Calculated properties

* Y2Ni6B (space group R-3m): r²SCAN field gradient Vzz (B) -0.30 ×10²¹ V/m², field gradient's asymmetry (B) 0.00, quadrupole coupling size (B) 0.292 MHz, highest NQR line (B) 0.146 MHz
* MgVFe4 (space group F-43m): r²SCAN field gradient Vzz (Mg) 0.00 ×10²¹ V/m², field gradient Vzz (V) 0.00 ×10²¹ V/m², field gradient Vzz (Fe) -10.2 ×10²¹ V/m², field gradient's asymmetry (Fe) 0.00
* Ag5InSn (space group P4/mmm): r²SCAN field gradient Vzz (In) -3.17 ×10²¹ V/m², field gradient's asymmetry (In) 0.00, quadrupole coupling size (In) 59.2 MHz, highest NQR line (In) 9.86 MHz, field gradient Vzz (Sn) 3.81 ×10²¹ V/m², field gradient's asymmetry (Sn) 0.00
* BaMg6Zn2 (space group P4/mmm): r²SCAN field gradient Vzz (Ba) 4.50 ×10²¹ V/m², field gradient's asymmetry (Ba) 0.00, quadrupole coupling size (Ba) 25.7 MHz, highest NQR line (Ba) 12.8 MHz, field gradient Vzz (Zn) -0.66 ×10²¹ V/m², field gradient's asymmetry (Zn) 0.00